DFT results

nonpolar Pbcn phase of HfO₂ with 12.5% cation-site La and 6.25% anion-site F substitution, zero stress, one Hf₂₈La₄O₆₀F₄ special quasirandom structure (SQS); HSE06 on r2SCAN+rVV10 geometries (remark: not checked against measurements); calculated band gap (counting any defect levels) 6.42 eV